With PBE, we obtain for PdIrF7 (Imma) a formation enthalpy of -1.37 eV atom⁻¹.
With r2SCAN, we obtain for tetragonal AgBaO₆RuTi (No. 99) a formation enthalpy of -2.05 eV atom⁻¹.
With HSE06, we obtain for cubic F₆MgZr (No. 201) a calculated min. direct gap of 9.20 eV.
Calculations on Lu2Pd2Tl (P4/mbm) with r2SCAN yield a net spin moment of 0.00 Bohr magnetons per atom.